Calculated properties

formula	symmetry	functional	remark	Sr$_{2}$Ag$_{2}$ZrS$_{5}$–Sr$_{2}$Ag$_{2}$ZrSe$_{5}$ mixing energy (C2/m endmembers as reference) [meV/atom]
Sr$_{2}$Ag$_{2}$ZrSe$_{3}$S$_{2}$	C2/m, #12	r²SCAN+rVV10	doubtful: it includes the strain energy of another functional's geometry	7.242